DFT (r2SCAN) gives monoclinic FeNi [C2/m] an electrons per atom (filled shells, Fe 3d) of 6.7, a band centre from the Fermi level (filled shells, Fe 3d) of -3.06 eV, an electrons per atom (filled shells, Ni 3d) of 8.8 and a band centre from the Fermi level (filled shells, Ni 3d) of -2.39 eV.
DFT (r2SCAN) predicts that orthorhombic Pt$_{5}$RhY$_{2}$ [Pbam] has an electrons per atom (filled shells, Y 4d) of 2.2, a band centre from the Fermi level (filled shells, Y 4d) of -3.25 eV, an electrons per atom (filled shells, Rh 4d) of 8.3, a band centre from the Fermi level (filled shells, Rh 4d) of -1.99 eV, an electrons per atom (filled shells, Pt 5d) of 9.0 and a band centre from the Fermi level (filled shells, Pt 5d) of -3.12 eV.
DFT (r2SCAN) predicts that PbFCl-type FNdSe has an electrons per atom (filled shells, Nd 5d) of 1.5, a band centre from the valence band top (filled shells, Nd 5d) of -3.42 eV, an electrons per atom (filled shells, Se 4p) of 4.7, a band centre from the valence band top (filled shells, Se 4p) of -1.78 eV, an electrons per atom (filled shells, F 2p) of 5.6 and a band centre from the valence band top (filled shells, F 2p) of -6.03 eV.
r2SCAN+rVV10 predicts that monoclinic C$_{16}$H$_{12}$Cu$_{2}$HgI$_{4}$N$_{2}$S [C2/c] has an electrons per atom (filled shells, I 5p) of 5.5 and a band centre from the valence band top (filled shells, I 5p) of -1.95 eV.
DFT (r2SCAN) predicts that monoclinic S$_{2}$Sc$_{6}$SiTe$_{3}$ [C2/m] has an electrons per atom (filled shells, Sc 3d) of 1.9, a band centre from the Fermi level (filled shells, Sc 3d) of -2.83 eV, an electrons per atom (filled shells, Si 3p) of 3.4, a band centre from the Fermi level (filled shells, Si 3p) of -2.38 eV, an electrons per atom (filled shells, Te 5s) of 1.7 and a band centre from the Fermi level (filled shells, Te 5s) of -12.35 eV.
r2SCAN+rVV10 gives triclinic C$_{6}$H$_{10}$N$_{2}$O$_{2}$ [P-1] an electrons per atom (filled shells, C 2p) of 2.6, a band centre from the valence band top (filled shells, C 2p) of -5.03 eV, an electrons per atom (filled shells, H 1s) of 0.6, a band centre from the valence band top (filled shells, H 1s) of -5.36 eV, an electrons per atom (filled shells, O 2p) of 4.7 and a band centre from the valence band top (filled shells, O 2p) of -2.89 eV.
DFT (r2SCAN) predicts that monoclinic NNb$_{3}$O$_{7}$Sr [Cm] has an electrons per atom (filled shells, Nb 4d) of 2.6, a band centre from the valence band top (filled shells, Nb 4d) of -4.29 eV, an electrons per atom (filled shells, O 2p) of 4.9, a band centre from the valence band top (filled shells, O 2p) of -3.35 eV, an electrons per atom (filled shells, N 2p) of 4.1 and a band centre from the valence band top (filled shells, N 2p) of -1.77 eV.
DFT (r2SCAN) gives palladseite (Pd$_{17}$Se$_{15}$) an electrons per atom (filled shells, Pd 4d) of 9.1, a band centre from the Fermi level (filled shells, Pd 4d) of -2.91 eV, an electrons per atom (filled shells, Se 4p) of 4.3 and a band centre from the Fermi level (filled shells, Se 4p) of -4.16 eV.
DFT (r2SCAN) predicts that tetragonal CoGa$_{6}$Y [P4/mmm] has an electrons per atom (filled shells, Ga 4p) of 2.1 and a band centre from the Fermi level (filled shells, Ga 4p) of -3.96 eV.
DFT (r2SCAN) predicts that triclinic Bi$_{25}$GaO$_{39}$ [P1] has an electrons per atom (filled shells, Ga 4p) of 0.8, a band centre from the valence band top (filled shells, Ga 4p) of -3.17 eV, an electrons per atom (filled shells, O 2p) of 5.0 and a band centre from the valence band top (filled shells, O 2p) of -2.36 eV.
r2SCAN+rVV10 predicts that triclinic Bi$_{3}$Ga$_{2}$In$_{4}$ [P-1] has an electrons per atom (filled shells, Bi 6s) of 1.8, a band centre from the Fermi level (filled shells, Bi 6s) of -10.65 eV, an electrons per atom (filled shells, Bi 6p) of 3.0 and a band centre from the Fermi level (filled shells, Bi 6p) of -2.93 eV.
DFT (r2SCAN) predicts that orthorhombic GaHfMgZn [Pmmm] has an electrons per atom (filled shells, Ga 4p) of 2.9 and a band centre from the Fermi level (filled shells, Ga 4p) of -2.91 eV.
DFT (r2SCAN) predicts that orthorhombic NaO$_{4}$PtRh [Imma] has an electrons per atom (filled shells, Pt 5d) of 7.7, a band centre from the valence band top (filled shells, Pt 5d) of -4.11 eV, an electrons per atom (filled shells, Rh 4d) of 7.3, a band centre from the valence band top (filled shells, Rh 4d) of -2.06 eV, an electrons per atom (filled shells, O 2p) of 4.9 and a band centre from the valence band top (filled shells, O 2p) of -4.41 eV.
r2SCAN+rVV10 gives monoclinic BiLiRaSe$_{3}$ [P2$_{1}$/m] an electrons per atom (filled shells, Bi 6s) of 2.0, a band centre from the valence band top (filled shells, Bi 6s) of -9.80 eV, an electrons per atom (filled shells, Bi 6p) of 2.3, an electrons per atom (filled shells, Se 4p) of 5.0 and a band centre from the valence band top (filled shells, Se 4p) of -1.49 eV.
DFT (r2SCAN) gives monoclinic CaO$_{3}$Ti [P2$_{1}$/c] an electrons per atom (filled shells, Ti 3d) of 2.0, a band centre from the valence band top (filled shells, Ti 3d) of -2.58 eV, an electrons per atom (filled shells, O 2p) of 5.0 and a band centre from the valence band top (filled shells, O 2p) of -1.75 eV.
DFT (r2SCAN) gives monoclinic F$_{8}$Hg$_{2}$RbTl [P2/m] an electrons per atom (filled shells, Hg 5d) of 9.8, a band centre from the valence band top (filled shells, Hg 5d) of -3.81 eV, an electrons per atom (filled shells, F 2p) of 5.7 and a band centre from the valence band top (filled shells, F 2p) of -2.06 eV.
DFT (r2SCAN) gives monoclinic CLa$_{4}$Te [C2/c] an electrons per atom (filled shells, La 5d) of 2.2, an electrons per atom (filled shells, La 4f) of 0.2, a band centre from the Fermi level (filled shells, La 4f) of -1.55 eV, an electrons per atom (filled shells, C 2p) of 3.0, a band centre from the Fermi level (filled shells, C 2p) of -2.03 eV and an electrons per atom (filled shells, Te 5s) of 1.6.
DFT (r2SCAN) gives tetragonal MgPt$_{4}$Sc$_{5}$ [P4/mmm] an electrons per atom (filled shells, Sc 3d) of 1.9, a band centre from the Fermi level (filled shells, Sc 3d) of -2.64 eV, an electrons per atom (filled shells, Pt 5d) of 9.0 and a band centre from the Fermi level (filled shells, Pt 5d) of -3.90 eV.
DFT (r2SCAN) predicts that monoclinic FeHfKS$_{3}$ [P2$_{1}$/m] has an electrons per atom (filled shells, K 3p) of 6.0, a band centre from the valence band top (filled shells, K 3p) of -14.59 eV, an electrons per atom (filled shells, Fe 3d) of 6.7, a band centre from the valence band top (filled shells, Fe 3d) of -2.43 eV, an electrons per atom (filled shells, Hf 5d) of 2.8 and an electrons per atom (filled shells, S 3p) of 4.8.
DFT (r2SCAN) predicts that hexagonal PtSi [P6$_{3}$/mmc] has an electrons per atom (filled shells, Pt 5d) of 8.9, a band centre from the Fermi level (filled shells, Pt 5d) of -4.77 eV, an electrons per atom (filled shells, Si 3p) of 2.7 and a band centre from the Fermi level (filled shells, Si 3p) of -4.64 eV.
DFT (r2SCAN) gives hexagonal AuC$_{2}$GaHf$_{4}$ [P-6m2] an electrons per atom (filled shells, Hf 5d) of 2.9, a band centre from the Fermi level (filled shells, Hf 5d) of -2.90 eV, an electrons per atom (filled shells, Au 5d) of 9.5, a band centre from the Fermi level (filled shells, Au 5d) of -4.89 eV, an electrons per atom (filled shells, Ga 4s) of 1.2 and a band centre from the Fermi level (filled shells, Ga 4s) of -5.91 eV.
DFT (r2SCAN) predicts that orthorhombic Ca$_{2}$La$_{3}$Mg$_{3}$ [Immm] has an electrons per atom (filled shells, La 5d) of 2.8, a band centre from the Fermi level (filled shells, La 5d) of -1.01 eV, an electrons per atom (filled shells, La 4f) of 0.1 and a band centre from the Fermi level (filled shells, La 4f) of -0.61 eV.
DFT (r2SCAN) gives tetragonal Al$_{2}$Sn$_{2}$Sr [I4/mmm] an electrons per atom (filled shells, Al 3p) of 2.0, a band centre from the Fermi level (filled shells, Al 3p) of -4.49 eV, an electrons per atom (filled shells, Sn 5s) of 1.5, a band centre from the Fermi level (filled shells, Sn 5s) of -7.30 eV, an electrons per atom (filled shells, Sn 5p) of 3.2 and a band centre from the Fermi level (filled shells, Sn 5p) of -2.90 eV.
r2SCAN+rVV10 gives monoclinic AgBiSn$_{2}$Te$_{4}$ [P2/m] an electrons per atom (filled shells, Ag 4d) of 9.9, a band centre from the Fermi level (filled shells, Ag 4d) of -4.16 eV, an electrons per atom (filled shells, Bi 6s) of 1.9, a band centre from the Fermi level (filled shells, Bi 6s) of -11.41 eV, an electrons per atom (filled shells, Bi 6p) of 2.7 and an electrons per atom (filled shells, Sn 5s) of 1.9.